First-principles data

In<sub>4</sub>NPAs<sub>2</sub> in Pmm2, no. 25, Sn dopant on an In site (Sn<sub>In</sub>) (next to 1 N), 1 in 16
functional: HSE06
theoretical ε(lowest unoccupied) − ε(highest occupied): 0.000 eV

Ga<sub>4</sub>NiRh<sub>3</sub>Ca<sub>2</sub> in P-4m2, no. 115, neutral Rh antisite on the Ga site (Rh<sub>Ga</sub>) (site 3 of 3), 30-atom cell, from the pure elements
functional: GAM
remark: doubtful: it includes the strain energy of another functional's geometry
ΔE<sub>f</sub>: 1.89 eV

FeMnBaP<sub>2</sub> in I-4m2, no. 119, (100) surface plane, 3.8 Å film
functional: PBEsol
E<sub>surf</sub>: 1.44 J/m2

ZnMg<sub>5</sub>O<sub>6</sub> in P4/mmm, no. 123, Ag dopant on a Zn site (Ag<sub>Zn</sub>), 1 in 4
functional: Hartree-Fock
remark: doubtful
total spin moment m<sub>s</sub> of the cell: 0.000 μB
maximum site-projected spin moment: 0.000 μB